Computed values

When the solution-phase reaction H₂O₂ + GeH(GeH₃)(SiH₃)₂ → H₂O + Ge(OH)(GeH₃)(SiH₃)₂ (solvent: water) (un-ionized molecules at 1 M in pure water, without explicit solvation) is calculated with PBE0-D3(BJ)/SMD//B3LYP-D4 (remark: checked against only a few measurements), the reaction Gibbs energy ΔrG at 25 °C is -339.3 kJ/mol.
When migration of sulfur in the plane of the coincidence interface between Rh(111) and the Ti-terminated (111) face of TiN (near-coincidence 16:13 cell, rotated through 13.9°, TiN layer under -0.4% and -0.4% in-plane strain) is calculated with RPBE (remark: the same calculation in r2SCAN missed its lab check; an idealized interface; may depend on the cell's width), the migration energy of the S–vacancy pair on Rh sites along [1̄01] is 1.82 eV and the migration energy of the S–vacancy pair on Rh sites along [12̄1] is 1.82 eV.
When CH₂CHCC* → CHCHCC* + H* on Rh(100) is calculated with harmonic transition-state theory on rev-vdW-DF2 (remark: this method missed its lab check on barriers), the 200 °C forward rate constant, log10(k/s⁻¹) is 9.8, the 300 °C forward rate constant, log10(k/s⁻¹) is 10.4, the 400 °C forward rate constant, log10(k/s⁻¹) is 10.8 and the base-10 logarithm of the per-site reverse rate constant in s⁻¹ at 300 °C and unit coverages is 8.7.
We ran ωB97M-V/SMD//B3LYP-D4 with 12 explicit outer waters on [Pt(C₂H₃O₂)₂(H₂O)₂] dissolved in water (square planar, singlet, ligand bound by 2 carboxyl O; ligand, in any protonation state: acetate) and found that its total IAO charge on the outer water molecules is 0.04 e.
When the Cl_O defect in a-Ga-Zn-O (Ga/Zn = 5/1) (in place of an O atom that had three Ga nearest neighbors at 1.84, 1.92 and 1.96 Å) is calculated with HSE06 (remark: a learned potential made the glass; not checked against measurements; one site in one model; one of its charges may have a lower form), the (+1/-1) defect level below the bottom of the conduction band is -0.43 eV.
We ran HSE06-D3(BJ) on r2SCAN+rVV10 geometries on one F atom on free-standing monolayer h-BN, Stone–Wales defected (final site on arrival from the upper side of the relaxed defect, whose faces are inequivalent) (remark: the atom heals the defect) and found that its total spin moment Ms is 1 μ_B and its theoretical E_LUMO − E_HOMO at Γ (72 sheet atoms per periodic cell) is 2.75 eV.
We ran r2SCAN on an O atom (bonded to 1 In, 1 Ga and 2 Zn; 3.32 Å from the defect) at an O vacancy holding two H (charge 0; as two H on metals; the missing O was bonded to 4 Zn; nearest metals Zn at 1.8 Å, Zn at 2.1 Å, Zn at 2.4 Å, Zn at 2.8 Å and Ga at 3.4 Å) in amorphous In-Ga-Zn oxide (In:Ga:Zn = 1:3:6) (remark: such values missed their lab check; a learned potential made the glass) and found that its C_Q(¹⁷O) is -3.44 MHz and its asymmetry parameter η of the electric field gradient tensor is 0.64.
When Cu-site Ge in amorphous Cu₅₀Ta₅₀ (unweighted average over sites) is calculated with RPBE on r2SCAN geometries (remark: the same calculation in r2SCAN missed its lab check; a learned potential made the glass; only 1 site gave a value; sites were chosen for an easy hop of the host's atom), the vacancy-assisted diffusion activation energy measured from the Cu self-diffusion value (difference of migration barriers, less the binding to the vacancy) is 0.26 eV.
When an isolated Al adatom at the B-type step (triangular microfacet) on Hf(0001) is calculated with PBEsol (remark: the same calculation in r2SCAN+rVV10 missed its lab check on metal adatoms), the E_ads at the step foot (vs. free atom, negative = bound) is -4.499 eV.
When the aqueous cleavage of the Si-O bond of Si(OH)3-OSO2OH (a cluster model of SiO2 in sulfuric acid) by HO2⁻ (keeping its O-O bond) (associative pathway, 3 additional explicit waters, etchant concentration 1 mol/L) is calculated with LC-ωPBE-D3(BJ)/SMD//B3LYP-D4 (remark: this method missed its lab check), the Gibbs free energy of the product complex relative to the separated reactants at 25 °C is -117.9 kJ/mol.
We ran HSE06 on r2SCAN geometries on Si-site Cr at an a-type TED in silicon carbide (No. 186) (4H, Burgers vector b = 1/3⟨11-20⟩, dislocation line ∥ [0001], (11̄00) glide plane, most stable core found, one defect every 10.1 Å along the dislocation) (remark: the same calculation in r2SCAN missed its lab check in Si; may not be converged with the cell's size; a better reconstructed core would probably bind less) and found that its segregation energy to the dislocation with EF at VBM + 0.97 eV, sign chosen so that positive means attraction is 2.21 eV and its segregation energy to the dislocation with EF at VBM + 1.89 eV, sign chosen so that positive means attraction is 2.84 eV.
We ran RPBE//rev-vdW-DF2 on the reaction Al(Me-amd)I2* → Al(Me-amd)I* + I* on Al/Cu-terminated θ-CuAl2(101) (Me-amd: N,N'-dimethylacetamidinate) (remark: the saddle has no imaginary mode on a rigid slab) and found that its Ea from the adsorbed reactant is 0.06 eV and its transition-state energy referenced to the vapour-phase reactant is -0.02 eV.
We ran G0W0@ωB97X-D3(BJ)//ωB97X-D3(BJ) on gaseous V(SH)4 (name: tetrakis(sulfanyl)vanadium) (remark: not checked against measurements) and found that its vertical ionization energy from occupied level 1 (counted from the HOMO, degenerate levels as one) is 9.2 eV, its vertical ionization energy from occupied level 2 (counted from the HOMO, degenerate levels as one) is 9.7 eV, its vertical ionization energy from occupied level 3 (counted from the HOMO, degenerate levels as one) is 10.6 eV, its vertical ionization energy from occupied level 4 (counted from the HOMO, degenerate levels as one) is 10.7 eV, its vertical ionization energy from occupied level 5 (counted from the HOMO, degenerate levels as one) is 10.8 eV and its vertical ionization energy from occupied level 6 (counted from the HOMO, degenerate levels as one) is 10.9 eV.
When Cl diffusion along the coincident-site Cu(111)/TaN(0001) heterointerface (N-terminated, WC-type TaN) (near-coincidence 4:3 cell, rotated through 30°, TaN layer under -0.6% and -0.6% in-plane strain) is calculated with r2SCAN (remark: this method missed its lab check; an idealized interface), the migration energy of the Cl–vacancy pair on Cu sites along [1̄01] is 0.87 eV and the migration energy of the Cl–vacancy pair on Cu sites along [12̄1] is 0.87 eV.
When a C atom (bonded to H and 2 C) of intact adsorbed acetylacetone (enol) on hydroxylated monoclinic HfO2(001), with 7.6 bridging OH per nm² (coverage 0.95 per nm²) is calculated with r2SCAN on r2SCAN+rVV10 geometries (remark: at best metastable, as a reacted form is lower), the net Bader charge of the carbon atom in the ground state is 0.07 e, the Bader charge on core-ionised C, counting the hole's positive charge is -1.25 e and the adsorbate's uptake of Bader electrons in response to core ionisation (overstates the charge transfer) is 0.12.
When an O atom (bonded to 1 In, 2 Ga and 1 Zn; to 2 Ga and 1 Zn without the defect; 2.47 Å from the defect) at an O vacancy with one H 2.2 Å away (charge -1; as H on metal; the missing O was bonded to 1 Ga and 2 Zn; the metals nearest to the vacant site are Zn at 1.6 Å, Ga at 1.7 Å, Zn at 1.7 Å, Zn at 2.7 Å and Zn at 3.3 Å) in am-InGaZnO₄ is calculated with LAK on r2SCAN geometries (remark: such values missed their lab check; a learned potential made the glass; it may ionize in a larger cell; metals trap two of the electrons, and in HSE06 such forms are almost never as stable as charge +1), the C_Q(¹⁷O) is 4.21 MHz.